DFT results

Task: estimate the r2SCAN result for Sr$_4$Co$_3$O$_{10}$ in P2$_1$/c, no. 14.
Answer: G-modulus 59 GPa and tensile modulus 151 GPa

Task: estimate the r2SCANh result for Y7Sc4VN12 in Cm.
Answer: largest local moment 1.53 μB, net magnetization 0.00 T and magnetic energy difference ΔE = E$_{other}$ − E$_{FM}$ (lowest-energy other order) -23 meV per magnetic atom

Task: estimate the r2SCAN result for the (10-12) surface of Mn3Co2As5 in P63/mmc.
Answer: surface energy 1.05 J/m^2

Q: What does HSE06+D3 give for SrAg$_2$GeS$_4$ in I$\bar{4}$2m, no. 121?
A: The V/N is 21.4 Å³ per atom.

Task: estimate the r2SCAN result for a neutral nitrogen vacancy defect in KCa$_{14}$B$_5$N$_{15}$ in P4/m, no. 83 (nitrogen-rich environment).
Answer: formation energy 0.75 eV

Q: What does r2SCAN+rVV10 give for Nb$_4$Co$_5$Sb$_5$ in I$\bar{4}$, no. 82?
A: The calculated energy gap is 1.18 eV.

Task: estimate the r2SCAN+rVV10 result for InTe in R3m, no. 160 (elements: metals).
Answer: ΔE for the lowest-energy site swap of two unlike atoms 2.99 eV

Task: estimate the r2SCAN result for Ti$_{20}$SnGeS$_{36}$ in P3m1, no. 156.
Answer: formation enthalpy -1.48 eV per atom

Task: estimate the r2SCAN result for CsBa3Sc12Ge4N9 in P4/nmm.
Answer: V/N 18.6 Å³ per atom

Q: What does r2SCAN+D4 give for Ge$_3$TeSe$_2$ in P3m1, no. 156?
A: The V/N is 24.7 Å³ per atom.

Q: What does HSE06 give for Sn$_3$O$_4$ in P2$_1$/c, no. 14?
A: The net magnetic moment μ is 0.00 Bohr magnetons per atom.

Q: What does r2SCAN give for orthorhombic LaYSiO₄Te in Pbcm?
A: The D$_{calc}$ is 5.90 g/cc, the energy relative to the most stable decomposition products is 22 meV/atom and the atomisation energy per atom is 6.50 eV per atom.